DFT results

scalar-relativistic LDA run on isolated neutral Lu–Pb atom pair, zero of energy at infinitely separated atoms, lowest electronic state obtained (remark: not checked against measurements) finished: interatomic potential energy U(r) at r = 1 Å = 325.8 eV, interatomic potential energy U(r) at r = 1.1 Å = 208.2 eV